Simulation summary

Compound; Space group; Case; Theory; Remark; Result; observed
monoclinic Al3GaTe2Se2; No. 8; -; r2SCAN+D3(BJ); -; calculated VBM–CBM gap 1.18 eV; -
tetragonal UFe2Si2; No. 139; -; r2SCAN; -; calculated VBM–CBM gap 0.00 eV; band gap 0 eV (ThCr2Si2 type, a metal, no gap)
(11-20) rhombohedral FePt3Ni3 surface; No. 160; 5.3 Å slab; r2SCAN; -; net spin moment 0.96 Bohr magnetons per atom; -
triclinic Ir4P5N3; No. 1; -; N12; -; formation energy per atom -0.18 eV/atom; -
rhombohedral Mn2CrGeS6; No. 146; neutral vacancy on the manganese sublattice (site 1 of 2), supercell size: 30 atoms; PBEsol+DMFT; -; "largest paramagnetic-state d-shell local moment at long times 4.036 μ_B; maximum short-time (τ = 0) d-shell moment 4.144 μ_B"; -
(010) monoclinic YHOSe surface; No. 11; 5.9 Å slab; PBEsol; -; surface energy σ 0.74 J m-2; -
(100) monoclinic Sr5Ga2 surface; No. 15; 9.0 Å slab; optB88-vdW; -; DOS near E_F (about ±0.2 eV) 1.175 states/eV per atom; -
monoclinic SrWO4; No. 15; substitutional silver impurity at the tungsten site, 1/4 substitution; HSE06; -; "calculated max. energy gap near E_F 2.420 eV; calculated highest occupied to lowest unoccupied eigenvalue gap 2.420 eV; total spin magnetic moment of the cell 3 μ_B; largest local spin magnetic moment μ_spin 0.898 μ_B"; -
triclinic In4Ga4SSe7; No. 1; neutral vacancy on the gallium sublattice (site 1 of 4), relative to the pure elements, supercell of 32 atoms; LDA; doubtful: it includes the strain energy of another functional's geometry; energy of formation 2.36 eV; -
cubic SrAg5; No. 216; neutral interstitial oxygen atom, 24-atom supercell, Ag-rich conditions; r2SCAN; -; energy of formation -2.01 eV; -
monoclinic Sn4GeS4Se; No. 8; neutral vacancy on the sulfur sublattice (site 2 of 4), supercell size: 30 atoms; HISS; -; calculated highest occupied to lowest unoccupied eigenvalue gap 0.000 eV; -
CsAuF6; R-3; (11-20) surface, 4.0 Å film; r2SCAN; -; CBM depth below vacuum 6.13 eV; -
orthorhombic Ta3GeN; No. 63; substitutional arsenic impurity at the germanium site, 1/6 substitution; HSE06; -; substitution energy 0.08 eV; -
Co2FeAl; Fm-3m; W substituting for Al, 1 in 8; r2SCAN+rVV10; -; substitution energy 1.49 eV; -
GeSiCSn; Pm; neutral Ge vacancy (next to 1 Si and 3 Sn), 32-atom cell, from the pure elements; r2SCAN; -; energy of formation -0.15 eV; -
tetragonal MgTl2SnS4; No. 121; substitutional titanium impurity at the tin site, 1/4 substitution; r2SCAN; -; substitution energy -2.72 eV; -
TiGe3O8; Pmmm; Ga substituting for Ge (site 2 of 3), 1 in 9; HSE06; -; "calculated max. energy gap near E_F 2.863 eV; calculated highest occupied to lowest unoccupied eigenvalue gap 0.000 eV"; -
B2 TiRu; -; substitutional hafnium impurity at the ruthenium site, 1/16 substitution; r2SCAN; -; DOS near E_F (about ±0.4 eV) 0.442 states/eV per atom; -
Ti3Ta; Imm2; (100) surface, 4.2 Å film; HSE06; doubtful: it includes the strain energy of another functional's geometry; surface energy σ 2.13 J m-2; -
tetragonal BeCu2Br4; No. 121; substitutional sulfur impurity at the bromine site, 1/20 substitution; SevenNet-0+D3(BJ) (machine-learned potential); -; substitution energy 0.57 eV; -
tetragonal IrIn5; No. 140; -; BEEF-vdW; -; DOS near E_F (about ±0.4 eV) 0.370 states/eV per atom; -
Sc2Ru3Ni; R-3m; Mn substituting for Sc, 1 in 8; r2SCAN; -; "DOS near E_F (about ±0.4 eV) 0.775 states/eV per atom; electron spin polarization in an energy window around E_F 2.22 %; total spin magnetic moment of the cell 4.852 μ_B; largest local spin magnetic moment μ_spin 4.258 μ_B"; -
YAu2Ga2; P4/nmm; (100) surface, 10.6 Å film; PET-MAD-S 1.6 (machine-learned potential); -; surface energy σ 1.19 J m-2; -
tetragonal BaAg2Al2; No. 139; neutral vacancy on the barium sublattice, supercell size: 25 atoms; MS-B86bl; -; DOS near E_F (about ±0.4 eV) 0.534 states/eV per atom; -
rhombohedral Ag4Al3; No. 146; neutral vacancy on the aluminum sublattice, supercell size: 28 atoms; LDA; -; DOS near E_F (about ±0.4 eV) 0.288 states/eV per atom; -
monoclinic Sn2PtS4Se2; No. 8; sheet, 1L nanosheet; r2SCAN-L; doubtful; ionisation energy 6.10 eV; -
tetragonal Pd2AgGa; No. 123; -; r2SCAN; -; formation energy per atom -0.46 eV/atom; -
TlSbO4; Cmmm; -; MACE-MPA-0 (machine-learned potential); -; "Voigt–Reuss–Hill shear modulus 49.37 GPa; VRH Young's modulus 130.0 GPa; isotropic Poisson ratio (VRH) 0.316; speed of sound (longitudinal, polycrystalline) 4.855 km/s; transverse sound velocity v_t of the polycrystalline aggregate 2.516 km/s; Debye characteristic temperature from elastic data 349.2 K"; -
orthorhombic La3ScO6; No. 38; -; vdW-DF-cx; -; "calculated max. energy gap near E_F 3.657 eV; calculated highest occupied to lowest unoccupied eigenvalue gap 3.657 eV"; -
tetragonal PdNiGe; No. 129; substitutional gold impurity at the nickel site, 1/8 substitution; r2SCAN; -; "lattice parameter a 3.657 Å; c-axis length 6.246 Å; mean distance between the dopant and its 8 nearest neighbours 2.575 Å; relative variation of the volume per atom 3.157 %"; -
hexagonal MgB2; -; substitutional lutetium impurity at the magnesium site, 1/24 substitution; optB86b-vdW; -; DOS near E_F (about ±0.4 eV) 0.221 states/eV per atom; -
monoclinic Au2SiO3; No. 9; -; r2SCAN; -; formation energy per atom -1.30 eV/atom; -